Computed values

We ran r2SCAN on Mn_Mo at the coincidence interface of tetragonal MoSi₂(110) with elemental Ti(0001) (1 solute per 0.71 nm², 4:9 surface unit cell match, twist angle 0.1°, Ti strain 2.8% and 2.5%) (remark: not checked against measurements; an idealized interface, with no sites tried inside the Ti; the conductor would break within itself first) and found that its ΔE_seg (substitutional in bulk MoSi₂ → Ti fracture surface, negative means binding) is 0.85 eV.